Compound  Symmetry  System  Method  Remark  Result
WC  P-6m2  Ir in solid solution, chemical potentials bounded by the elemental phases or spontaneous vacancy formation, competing compounds not considered  PBEsol on r²SCAN geometries  the same calculation in r2SCAN missed its lab check  Q (V_W mechanism, equilibrium, W-rich, from the most stable site) 10.48 eV; equilibrium activation energy for diffusion by the W vacancy mechanism, relative to its most stable site (C-rich limit) 9.98 eV
W2C  P-31m  In in solid solution, chemical potentials bounded by the elemental phases or spontaneous vacancy formation, competing compounds not considered  PBEsol on r²SCAN geometries  the same calculation in r2SCAN missed its lab check; this route is in doubt  Q (V_W mechanism, equilibrium, W-rich, from the most stable site) 4.75 eV; equilibrium activation energy for diffusion by the W vacancy mechanism, relative to its most stable site (C-rich limit) 4.64 eV
WSi2  I4/mmm  Rh in solid solution, chemical potentials bounded by the elemental phases or spontaneous vacancy formation, competing compounds not considered  PBEsol on r²SCAN geometries  the same calculation in r2SCAN missed its lab check; may not be converged with the cell's size; this route is in doubt  Q (V_W mechanism, equilibrium, W-rich, from the most stable site) 9.59 eV; equilibrium activation energy for diffusion by the Si vacancy mechanism, relative to its most stable site (W-rich limit) 2.91 eV; equilibrium activation energy for diffusion by the W vacancy mechanism, relative to its most stable site (Si-rich limit) 8.25 eV; Q (V_Si mechanism, equilibrium, Si-rich, from the most stable site) 5.59 eV